formula  symmetry  functional  remark  result
Hf3ZrSi8  Cm  PET-OMAD-S (machine-learned potential)  -  Hill shear modulus 91.45 GPa; VRH Young's modulus 222.5 GPa; maximum phonon frequency at Γ (simulation cell) 437.8 cm^-1; ΔE_mix vs. Cmcm HfSi2 and Cmcm ZrSi2 0.134 meV/atom; VRH Poisson's ratio 0.217; polycrystalline P-wave velocity 5.861 km/s
AgFeI4  I-4  DFT-PBEsol  not the ground state  Hill shear modulus 4.86 GPa; VRH Young's modulus 12.27 GPa; single-crystal elastic constant C11 13.24 GPa; single-crystal elastic constant C12 4.05 GPa; single-crystal elastic constant C13 7.30 GPa
Sc6AlN7  R-3m  DFT-PBEsol  -  Hill shear modulus 159.6 GPa; VRH Young's modulus 384.7 GPa; single-crystal elastic constant C11 436.1 GPa; single-crystal elastic constant C12 116.2 GPa; single-crystal elastic constant C13 99.16 GPa
Al3B2P4As  Cm  DFT-PBEsol  -  Hill shear modulus 64.41 GPa; VRH Young's modulus 160.0 GPa; VRH Poisson's ratio 0.242; Vickers hardness (empirical model) 9.725 GPa; polycrystalline P-wave velocity 7.985 km/s
Co2AgAl  P3m1  EAM (force field)  -  Hill shear modulus 45.35 GPa; VRH Young's modulus 121.9 GPa; single-crystal elastic constant C11 197.5 GPa; single-crystal elastic constant C12 110.6 GPa; single-crystal elastic constant C13 88.87 GPa; single-crystal elastic constant C33 201.5 GPa
Rh6Ni5Pt3  Amm2  PET-OMat-S (machine-learned potential)  -  Hill shear modulus 99.48 GPa; VRH Young's modulus 258.8 GPa; maximum phonon frequency at Γ (simulation cell) 239.2 cm^-1; ΔE_mix vs. I4/mmm Rh3Ni4 and I4/mmm Rh3Pt4 -31.29 meV/atom; VRH Poisson's ratio 0.301; polycrystalline P-wave velocity 5.125 km/s
FeCo2Ni5  Cmmm  MEAM (force field)  -  Hill shear modulus 88.54 GPa; VRH Young's modulus 230.9 GPa; maximum phonon frequency at Γ (simulation cell) 315.3 cm^-1; ΔE_mix vs. Cmmm Co3Ni5 and Cmmm Fe3Ni5 0.192 meV/atom; VRH Poisson's ratio 0.304; polycrystalline P-wave velocity 6.006 km/s
BaHBr2  P2/m  DFT-PBEsol  -  Hill shear modulus 10.50 GPa; VRH Young's modulus 28.04 GPa; VRH Poisson's ratio 0.335; polycrystalline P-wave velocity 3.075 km/s; polycrystalline transverse sound velocity 1.532 km/s; θ_D from elastic constants 169.2 K
Ba4Mg3  I4/mmm  MACE-MPA-0 (machine-learned potential)  -  Hill shear modulus 8.52 GPa; VRH Young's modulus 21.58 GPa; single-crystal elastic constant C11 25.70 GPa; single-crystal elastic constant C12 8.76 GPa; single-crystal elastic constant C13 12.70 GPa; single-crystal elastic constant C33 19.03 GPa
Sc5RuAu4  P4/mmm  PET-MAD-S 1.6 (machine-learned potential)  -  Hill shear modulus 47.28 GPa; VRH Young's modulus 123.9 GPa; single-crystal elastic constant C11 170.8 GPa; single-crystal elastic constant C12 72.05 GPa; single-crystal elastic constant C13 85.54 GPa; single-crystal elastic constant C33 152.6 GPa
CsRbMn2Br6  P-6m2  DFT-r2SCAN  not the ground state  Hill shear modulus 4.11 GPa; VRH Young's modulus 11.32 GPa; largest atomic spin magnetic moment 4.596 μB; ΔE_mix vs. P63/mmc CsMnBr3 and P63/mmc RbMnBr3 1.003 meV/atom; VRH Poisson's ratio 0.378
Rh2CoNi5Ag4  P1  PET-OMat-S (machine-learned potential)  -  Hill shear modulus 42.40 GPa; VRH Young's modulus 115.9 GPa; maximum phonon frequency at Γ (simulation cell) 264.0 cm^-1; ΔE_mix vs. Cm RhCo3Ag2 and Cm RhNi3Ag2 4.557 meV/atom; VRH Poisson's ratio 0.366; polycrystalline P-wave velocity 4.493 km/s